tetragonal B$_{2}$NP [P$\bar{4}$m2], +2.4% biaxial strain parallel to (001) by GFN1-xTB (tight binding) => average electron effective mass 0.82 m_e
Na2YScSe2S2 [P2/m] by PBEsol (remark: doubtful) => average electron effective mass 0.58 m_e
tetragonal Li$_{2}$TlGaSe$_{4}$ [I$\bar{4}$] by LDA => average electron effective mass 0.21 m_e
KAlC2O6 [R-3] by PBEsol => average electron effective mass 1.30 m_e
orthorhombic ScInO$_{3}$ [Pmn2$_{1}$] by rev-vdW-DF2 => average electron effective mass 0.32 m_e
rhombohedral Rb$_{3}$LuCl$_{6}$ [R$\bar{3}$] by PBEsol => average electron effective mass 0.44 m_e
orthorhombic CaAg$_{2}$SiSe$_{4}$ [I222] by r2SCAN+D3(BJ) => average electron effective mass 0.22 m_e
Ba3Ca2SnS6 [C2] by HSE06 => average electron effective mass 0.48 m_e
monoclinic Sr$_{2}$CAs$_{2}$ClBr [Cm] by OFR2 (remark: doubtful) => average electron effective mass 2.24 m_e
trigonal KScCdF$_{6}$ [P312] by r2SCAN+SOC => average electron effective mass 0.71 m_e
tetragonal MgInAlSe$_{4}$ [I$\bar{4}$] by AM05 => average electron effective mass 0.20 m_e
GeSiS4 [I-4] by TASK => average electron effective mass 0.97 m_e
rhombohedral HgSnCl$_{6}$ [R$\bar{3}$] by r2SCAN => average electron effective mass 0.44 m_e
tetragonal Sr$_{2}$MgBN$_{3}$ [P4/mmm] by PBEsol => average electron effective mass 0.19 m_e
triclinic KRbZrClI$_{3}$Br$_{2}$ [P1] by LDA (remark: doubtful) => average electron effective mass 1.17 m_e
tetragonal rubidium tetrachlorozincate (Rb$_{2}$ZnCl$_{4}$) [I4/mmm] by LDA+U => average electron effective mass 0.47 m_e